DFT results

crystal & case & theory & remark & U_eff (q = 0) [eV] \\
\hline
a-Hf2Si2N2O5 & hydrogen interstitial (H_i), mean over sites & HSE06 & this method failed its lab check in oxides; a learned potential made the glass; only 2 of 6 sites gave a value & -1.33 \\